[vdW-DF2] YCoH6 (R-3m): elastic Debye temperature = 554.1 K
[GGA-PBEsol] Au2Al2SSe3 (C2): elastic Debye temperature = 170.5 K
[GGA-PBEsol] CdInPSe (R3m): elastic Debye temperature = 234.8 K
[GGA-PBEsol] Cs3Rb2LiSb2 (R-3m): elastic Debye temperature = 114.8 K
[GGA-PBEsol] AgHg2InSe4 (Cm): elastic Debye temperature = 154.7 K
[GGA-PBEsol] TiGe2C3 (P63mc): elastic Debye temperature = 593.3 K
[MACE-MPA-0 (machine-learned potential)] Hg2OTe (Cm): elastic Debye temperature = 117.1 K
[GGA-PBEsol] RuCu3Al2 (Cmmm): elastic Debye temperature = 441.8 K